Calculated properties

Formula	Space group	System	Theory	Remark	γ_surf [J/m²]
rhombohedral BaNiGa2	No. 166	(10-10) slab, 6.0 Å slab	HSE06	doubtful: it includes the strain energy of another functional's geometry	0.9
trigonal In2AlAs3	No. 164	(10-10) slab, 10.2 Å slab	PBEsol	-	0.7
monoclinic Au6Cu5In	No. 10	(001) slab, 13.3 Å slab	PBEsol	-	1.3
orthorhombic ordered AgTe0.5S0.5	No. 36	(100) slab, 8.9 Å slab	r2SCAN+rVV10	doubtful: it includes the strain energy of another functional's geometry	0.4
hexagonal CuAuO2	No. 194	(10-10) slab, 10.3 Å slab	r2SCAN+D4	doubtful: it includes the strain energy of another functional's geometry	1.0
Pd6NiAl2	Fmmm	(001) surface, 12.0 Å film	PBEsol	-	1.8
tetragonal WSi	No. 129	(100) slab, 11.0 Å slab	PBEsol	-	3.4
rhombohedral Y2BiTe	No. 166	(11-20) slab, 4.4 Å slab	r2SCAN+D3(BJ)-ATM+SOC	doubtful: it includes the strain energy of another functional's geometry	0.9
orthorhombic CaMg2S3	No. 71	(010) slab, 8.1 Å slab	HISS	doubtful: it includes the strain energy of another functional's geometry	0.4
tetragonal MnAlSi	No. 129	(001) slab, 11.4 Å slab	PBEsol	-	1.8
wurtzite-stannite Ag2ZnGeS4	-	(110) slab, 10.2 Å slab	r²SCAN	-	0.3
tetragonal ordered Zr0.25Ti0.75N	No. 139	(100) slab, 8.6 Å slab	LDA	doubtful: it includes the strain energy of another functional's geometry	1.7
Ga2V2O7	C2/m	(010) surface, 4.3 Å film	PBEsol	-	1.0
ilmenite zinc tin trioxide	-	(10-11) slab, 4.4 Å slab	HSE06	-	1.6
AuO	C2/c	(001) surface, 5.1 Å film	mBEEF	doubtful: it includes the strain energy of another functional's geometry	1.0
orthorhombic MnPt5Ni6	No. 65	(010) slab, 11.2 Å slab	r²SCAN	doubtful	2.1
tetragonal IrRh2	No. 141	(001) slab, 22.8 Å slab	HSE06	doubtful: it includes the strain energy of another functional's geometry	3.2
orthorhombic MoPt2	No. 71	(110) slab, 6.8 Å slab	PBEsol	-	2.3
monoclinic SrSnS2	No. 8	(010) slab, 11.7 Å slab	optB86b-vdW	doubtful: it includes the strain energy of another functional's geometry	0.4
WMoCrC3	P3m1	(11-20) surface, 8.5 Å film	MACE-MPA-0 (machine-learned potential)	-	3.2
Fe2Ir	Cmcm	(001) surface, 4.0 Å film	PBEsol	not the ground state	2.8
cubic K2MnH6	No. 225	(110) slab, 5.7 Å slab	PET-OMat-S (machine-learned potential)	-	0.2
orthorhombic Ti5Sn	No. 65	(100) slab, 4.0 Å slab	PET-OMat-S (machine-learned potential)	-	1.4
Ag2AlF5	Immm	(100) surface, 9.2 Å film	SOGGA	doubtful: it includes the strain energy of another functional's geometry	0.6
tetragonal SrRh2Sn2	No. 129	(100) slab, 9.0 Å slab	PBEsol	-	1.1
tetragonal FePt5	No. 123	(110) slab, 7.7 Å slab	SCAN+rVV10	doubtful: it includes the strain energy of another functional's geometry	2.4
orthorhombic TiMoSi	No. 62	(001) slab, 12.0 Å slab	PBEsol	-	2.6
Sc4HfAl2	R-3m	(0001) surface, 21.8 Å film	PET-OMat-S (machine-learned potential)	-	1.1
tetragonal K2LiScCl6	No. 87	(100) slab, 6.9 Å slab	PBEsol	-	0.2
hexagonal Os2B3	No. 194	(10-10) slab, 5.1 Å slab	LDA	doubtful: it includes the strain energy of another functional's geometry	3.0
tetragonal CeCu2Si2	No. 139	(100) slab, 4.0 Å slab	HSE06	doubtful: it includes the strain energy of another functional's geometry	1.7
hexagonal Be2Hf	No. 191	(11-20) slab, 5.7 Å slab	HSE06	doubtful: it includes the strain energy of another functional's geometry	2.7